{"compound": "clean Pd(111)", "system": "removal of one surface atom as Pd(g), cell area 0.79 nm²", "method": "r2SCAN+rVV10", "remark": "not checked against measurements; an upper bound; its electronic state is in doubt; r2SCAN+rVV10's magnetism here may be an artefact", "E_removal (easiest site found, any ligands from the surface) [eV]": 5.48}
{"compound": "amorphous oxide of In and Ga in the atomic ratio 2:1", "system": "Ga atom (neighbours O at 1.87, 1.88, 1.90 and 1.91 Å; nearest metal In at 3.14 Å; 4.4 Å from the defect) at an O vacancy (charge +1; the missing O was bonded to 4 In; nearest metals In at 2.1 Å, In at 2.2 Å, In at 2.3 Å, In at 2.7 Å and Ga at 3.6 Å)", "method": "HSE06 on r2SCAN geometries", "remark": "not checked against measurements; a learned potential made the glass; this method's Ga and In couplings were 30 to 70% too small in two measured radicals; the isotropic part lacks core polarization; this form is never the stable one in HSE06", "isotropic hyperfine parameter for ⁶⁹Ga [MHz]": 53.3, "smallest-magnitude ⁶⁹Ga A-tensor principal value [MHz]": 50.8, "principal ⁶⁹Ga hyperfine coupling constant of intermediate magnitude [MHz]": 51.2, "⁶⁹Ga hyperfine tensor eigenvalue of greatest magnitude [MHz]": 57.8}
{"compound": "CCHCHCHCCHCHC(ads) → CCHCHCHC(ads) + CHCHC(ads) on I-covered Rh(111), initial I coverage 3.0 atoms nm⁻²", "system": "A = 1.01 nm²", "method": "rev-vdW-DF2", "remark": "not checked against measurements", "energy of reaction with all species adsorbed separately [eV]": -0.29}
{"compound": "bare Si(100), with buckled dimers (p(2×2)) versus methylated amorphous SiO2 (a model of SiOCH), with 2.8 Si-CH3 and 1.4 OH per nm²", "system": "initial uptake of Ge2H6 with no inhibitor, p_precursor = 10 Pa", "method": "transition-state theory on r2SCAN+rVV10 (no better than guessing on published processes)", "remark": "this method missed its lab check on sticking probabilities; first steps on ideal surfaces, not a film's selectivity; one patch of a glass that a learned potential made; the slab may have a lower form; this approach missed its lab check on selectivity", "log10 uptake rate ratio (bare Si to SiOCH) at 400 °C": 15.2, "log10 uptake rate ratio (bare Si to SiOCH) at 500 °C": 13.5}